KGeF3 in Pnma / DFT (r2SCAN) / magnetization M: 0.00 μB per atom
rhombohedral TlNaTe2 in R-3m / r2SCAN+rVV10 / density ρ: 6.48 g cm⁻³ / atomisation energy per atom: 2.56 eV/atom / total DOS at the Fermi energy: 0.404 per eV per atom
cubic Th12Y3P16 in Im-3m / DFT (r2SCAN) / minimum ħω_p over polarizations: 3.73 eV / solar absorptance of a flat surface: 60 % / plasmonic quality factor −ε_1/ε_2 at 633 nm: 0.00 / reflectance (633 nm): 28 % / light transmittance τ_v of a layer of thickness 10 nm under daylight illumination: 51 % / reflectance difference between polarizations at 633 nm: 0 points
Zr2AsPo2 in R-3m / DFT (r2SCAN) / resistivity ρ at 300 K: 54.7 μΩ-cm